| Compound | Symmetry | System | Theory | Atomic volume [Å³/atom] |
|---|---|---|---|---|
| monoclinic Sr2SOCl2 | No. 5 | - | rev-vdW-DF2 | 24.5 |
| trigonal NbHfLaO6 | No. 149 | - | PBEsol | 14.0 |
| triclinic SnInCuTeSe3 | No. 1 | uniaxial [010] strain of -1.2% | HSE06 | 28.5 |
| cubic Ga7Pd3 | No. 229 | - | r²SCAN | 16.9 |